Calculations on the (10-14) surface plane of SrGaSn (P6_3/mmc) with DFT-r2SCAN yield an electron work function of 3.69 eV.
Calculations on the (113) surface plane of Pt5ZnP (P4/mmm) with DFT-r2SCAN yield an electron work function of 5.30 eV.
Calculations on the (2-1-11) surface plane of Zr6O2N (P-31m) with DFT-r2SCAN yield an electron work function of 3.57 eV.
Calculations on the (210) surface plane of Lu3SnC (Pm-3m) with r²SCAN+rVV10 yield an electron work function of 3.55 eV.
With DFT-r2SCAN, we obtain for the (010) surface plane of Sc2GaP (Cmcm) an electron work function of 3.94 eV.
Calculations on the (211) surface of TiW3 (Fm-3m) with DFT-r2SCAN yield an electron work function of 4.08 eV.
Calculations on the (102) surface plane of MnCo2Ga4 (P4/mmm) with DFT-r2SCAN yield an electron work function of 4.55 eV.
Calculations on the (10-10) surface plane of Al2C (P6_3/mmc) with DFT-r2SCAN yield an electron work function of 3.28 eV.
Calculations on the (210) surface of Hf3Si (P42/n) with r²SCAN+rVV10 yield an electron work function of 3.88 eV.
Calculations on the (101) surface plane of Ag2CdZn (P4/mmm) with r²SCAN+rVV10 yield an electron work function of 4.34 eV.
With DFT-r2SCAN, we obtain for the (110) surface plane of Mo3Si4 (I4/mmm) an electron work function of 4.33 eV.
With DFT-r2SCAN, we obtain for the (10-10) surface plane of Pt9Ga3B4 (P-62c) an electron work function of 5.01 eV.
Calculations on the (011) surface plane of Sc5As4Te (Immm) with DFT (LDA) yield an electron work function of 4.32 eV.
Calculations on the (001) surface plane of Ce2Cu2Zn (C2/m) with DFT-r2SCAN yield an electron work function of 3.91 eV.
Calculations on the (011) surface plane of Zr3CAs (Cmcm) with DFT-r2SCAN yield an electron work function of 3.53 eV.
With DFT-r2SCAN, we obtain for the (110) surface plane of γ-Mg17Al12 an electron work function of 3.77 eV.
Calculations on the (013) surface of CsAu2Bi2 (P21/m) with r²SCAN+rVV10 yield an electron work function of 3.46 eV.
With DFT-r2SCAN, we obtain for the (105) surface plane of Sc3GeSe2 (Immm) an electron work function of 3.28 eV.
With DFT-r2SCAN, we obtain for the (10-10) surface of TiIrZn (P-3m1) an electron work function of 3.92 eV.
Calculations on the (11-20) surface plane of Ba3Sn2 (R-3) with DFT-r2SCAN yield an electron work function of 2.09 eV.
With r²SCAN+rVV10, we obtain for the (101) surface plane of Ta4Ga2N (Pbam) an electron work function of 3.93 eV.
With DFT-r2SCAN, we obtain for the (100) surface plane of zirconium dialuminide (ZrAl2) (Fd-3m) an electron work function of 3.78 eV.
Calculations on the (301) surface of NiBeP (Pnma) (no spin) with DFT-r2SCAN yield an electron work function of 4.69 eV.
With DFT-r2SCAN, we obtain for the (301) surface plane of Ho2CdGe2 (P4/mbm) an electron work function of 3.68 eV.